hybrid DFT (HSE06) predicts that the neutral Li_{i} defect in SnZrBa2O6 in Fm-3m, cubic (40-atom cell, μi = μi(pure element)) (remark: doubtful: it includes the strain energy of another functional's geometry) has a defect formation energy of 3.26 eV. OFR2 gives a neutral O interstitial in Ag2RhBr6 in P-31m (27-atom cell, from the pure elements) (remark: doubtful: it includes the strain energy of another functional's geometry) a defect formation energy of 0.58 eV. DFT (LDA) gives the neutral v_{I} defect (2-fold site) in a sheet of YI3 (I-rich case, periodic cell with 32 atoms) (remark: doubtful: it includes the strain energy of another functional's geometry) a defect formation energy of 3.55 eV. DFT (r2SCAN) gives the neutral Bi_{Sc} defect (site 3 of 3) in BiSc4Se3 in Pmmm, orthorhombic (32-atom cell, μi = μi(pure element)) a defect formation energy of 4.35 eV. r2SCAN+D3(BJ) predicts that the neutral v_{Na} defect in GaNaAs in C2/m, monoclinic (36-atom cell, μi = μi(pure element)) (remark: doubtful: it includes the strain energy of another functional's geometry) has a defect formation energy of 1.62 eV. DFT (PBEsol) predicts that the neutral v_{Sn} defect (6-fold site) in Sn4Co3 in R-3m, rhombohedral (Sn-rich case, periodic cell with 28 atoms) has a defect formation energy of 3.72 eV. r2SCAN+rVV10 predicts that a neutral vanadium-on-Ni antisite defect in VNiNa2F7 in Imma, orthorhombic (44-atom cell, μi = μi(pure element)) (remark: not the ground state) has a defect formation energy of -2.72 eV. DFT (PBEsol) predicts that a neutral Cd vacancy in BeCdSe2 in I-42d (32-atom cell, from the pure elements) (remark: doubtful) has a defect formation energy of 3.18 eV. DFT (PBEsol) gives the neutral v_{Se} defect (next to 3 In and 1 Sn) in In4SnMgSe8 in R3m, rhombohedral (28-atom cell, μi = μi(pure element)) a defect formation energy of 0.84 eV. DFT (r2SCAN) predicts that the neutral Va_{B} defect in hexagonal VB2 (B-rich case, periodic cell with 24 atoms) has a defect formation energy of 0.88 eV. r2SCAN+SOC predicts that a neutral As-on-Pt antisite in YPtAs in P63/mmc (36-atom cell, from the pure elements) (remark: doubtful: it includes the strain energy of another functional's geometry) has a defect formation energy of 2.36 eV. SevenNet-l3i5 (machine-learned potential) predicts that the neutral v_{F} defect in TiLi2F6 in P-31m, trigonal (27-atom cell, μi = μi(pure element)) has a defect formation energy of 4.65 eV. DFT (PBEsol) gives the neutral v_{I} defect (6-fold site) in BiBa4I5 in Immm, orthorhombic (30-atom cell, μi = μi(pure element)) a defect formation energy of 3.51 eV. r2SCAN+rVV10 predicts that the neutral v_{Ca} defect in Ni4Ca3Si4 in I-43m, cubic (33-atom cell, μi = μi(pure element)) has a defect formation energy of 2.44 eV. DFT (r2SCAN) predicts that the neutral v_{Si} defect in Ni3PdGeSi3 in R3, rhombohedral (32-atom cell, μi = μi(pure element)) has a defect formation energy of -1.04 eV. DFT (PBEsol) predicts that a neutral Cd-on-Au antisite in CsAuCdSe2 in C2/m (30-atom cell, from the pure elements) has a defect formation energy of 0.66 eV. SevenNet-l3i5 (machine-learned potential) predicts that the neutral C_{i} defect in Ni7Si in Fm-3m, cubic (Ni-rich case, periodic cell with 32 atoms) has a defect formation energy of 1.04 eV. TPSS gives the neutral Mn_{Sr} defect in SrB2MnO6 in R-3, rhombohedral (40-atom cell, μi = μi(pure element)) (remark: doubtful: it includes the strain energy of another functional's geometry) a defect formation energy of 4.77 eV. DFT (PBEsol) predicts that a neutral Re vacancy (site 3 of 4) in Sc3URe8 in P3m1 (36-atom cell, from the pure elements) has a defect formation energy of 2.90 eV. DFT (r2SCAN) predicts that a neutral Te vacancy (site 2 of 3) in Mg2Zn2STe3 in Pm (32-atom cell, from the pure elements) has a defect formation energy of 3.41 eV. DFT (PBEsol) predicts that the neutral B_{i} defect in Al3CoHf2 in P6_3/mmc, hexagonal (36-atom cell, μi = μi(pure element)) has a defect formation energy of 0.45 eV. BEEF-vdW gives the neutral v_{Rh} defect in PdRhO2 in R-3m, rhombohedral (28-atom cell, μi = μi(pure element)) (remark: doubtful: it includes the strain energy of another functional's geometry) a defect formation energy of 1.28 eV. DFT (PBEsol) predicts that the neutral v_{Ga} defect in GaCr2C in R-3m, rhombohedral (28-atom cell, μi = μi(pure element)) has a defect formation energy of 1.92 eV. hybrid DFT (HSE06) predicts that the neutral v_{In} defect in In2PtY6 in P-62m, hexagonal (27-atom cell, μi = μi(pure element)) (remark: doubtful: it includes the strain energy of another functional's geometry) has a defect formation energy of 2.64 eV.